Computed values

| Compound | System | Theory | Remark | Result |
|---|---|---|---|---|
| amorphous SiO<sub>2</sub> with an areal fluorine density of 4.1 atoms/nm² | etch step (*O)SiF3 + CH3F(g) → *OCH3 + SiF4(g) (CH3F breaking the last Si-O back bond; once the site has reacted with 1 HF), Si center with bond distances of 1.56, 1.57 and 1.57 Å to F and 1.61 Å to O before reaction, 1.61 Å bond cleaved, 1.45 nm² simulation cell | rev-vdW-DF2//r²SCAN+rVV10 | r2SCAN+rVV10 missed its lab check on barriers; one patch of a glass that a learned potential made; one site of one small amorphous model; the surface is metastable, as it has a lower form | activation barrier (from the adsorbed state) 2.15 eV; transition-state energy (relative to the separated reactants) 2.02 eV; reverse barrier (from the adsorbed products) 2.43 eV; overall barrier (largest rise from any state to a later one, desorption included) 2.15 eV |
| otherwise H-passivated Si(001)-2×1 surface with rebonded SB steps | reaction GeH2(g) → GeH2* (addition to dangling bonds; the Ge atom bridges the two sites) at two neighbouring rebonded atoms at a step's foot (bare Si and bare Si), 4.73 nm² slab cell | r²SCAN+rVV10 | this method missed its lab check on barriers; a spin crossing wasn't calculated; no saddle was found; the barrier from the intact adsorbed state is unknown | activation barrier (from the start of the path) 0.00 eV |
| β-Si3N4(0001) with 6.0 Si-H and 6.0 NH per nm² | reaction BuSH → SBu* + H* (by S-H scission, opening one of the surface's Si-N bonds; BuSH = butanethiol), 1.50 nm² cell | optB88-vdW//r²SCAN+rVV10 | r2SCAN+rVV10 missed its lab check on barriers; a lower path may exist | activation barrier (from the adsorbed state) 1.91 eV; transition-state energy (relative to the separated reactants) 1.23 eV |
| amorphous Al<sub>2</sub>O<sub>3</sub> surface with an OH density of 7.2 nm⁻² | reaction O-H* + SiMe3(NEt2) → O-SiMe3* + HNEt2 (SiMe3(NEt2) = (diethylamino)trimethylsilane), lateral cell area: 1.11 nm² | optB88-vdW//r²SCAN+rVV10 | r2SCAN+rVV10 missed its lab check on barriers; one patch of a glass that a learned potential made; the slab has a lower form | activation barrier (from the adsorbed state) 0.90 eV; transition-state energy (relative to the separated reactants) -0.37 eV |
| clean amorphous HfO<sub>2</sub> surface | etch step Cl2(g) → Cl (on 1 Hf and 1 O) + Cl (on 1 Hf) (Cl2 breaking its Cl-Cl bond), lateral cell area of 1.19 nm² | HSE06-D3(BJ)//r²SCAN+rVV10 | not checked against measurements; one patch of a glass that a learned potential made | activation barrier (from the adsorbed state) 0.08 eV; transition-state energy (relative to the separated reactants) -0.66 eV; reverse barrier 0.88 eV |